Simulation summary

MnFeGe (P-3m1); DFT (r2SCAN); enthalpy of formation: -0.06 eV/atom
SrZrSe3 (Pnma, #62); hybrid DFT (HSE06); enthalpy of formation: -1.81 eV/atom
Ti8B16H (P-6m2, #187); DFT (r2SCAN); enthalpy of formation: -1.01 eV/atom
ordered Rb0.5Li0.5Ba0.5Ca0.5H3 (F-43m, #216); DFT (r2SCAN); enthalpy of formation: -0.49 eV/atom